BaCuSn in P-6m2 by HSE06 -> average volume per atom 31 Å3/atom
yttrium titanium nitride (YTi2N3) in I4/mmm, tetragonal, at p = 3 GPa by HSE06 -> theoretical E_gap 0.0 eV
gold aluminum fluoride (AuAlF6) in R-3, rhombohedral, lattice fixed to that of CuAlF6 by PBEsol (remark: doubtful: a missing or small moment may come from starting with too little spin, or none) -> softest optical mode frequency at q = 0 (negative if unstable) -193.7 cm-1
FrGaS2 in C2/c by r2SCAN -> E_form -1.2 eV per atom
PbZn4S4Te in R3m, rhombohedral by r2SCAN -> ρ_calc 5.047 g cm⁻³, average distance from each atom to its closest neighbor 2.423 Å, a-axis length 3.974 Å, length of lattice vector c 52.28 Å, mean bond length between the Pb site and its 4 nearest neighbours 2.833 Å
TiNbGe2As2 in P4mm, tetragonal by SevenNet-0 (machine-learned potential) -> E_form -0.5 eV per atom
LuCo2Ge2 in Fmmm by r2SCAN -> average volume per atom 15 Å3/atom
lithium strontium phosphide (LiSrP) in P-6m2, hexagonal, +2.4% (11-20) biaxial strain by AM05 -> softest optical mode frequency at q = 0 (negative if unstable) 110.8 cm-1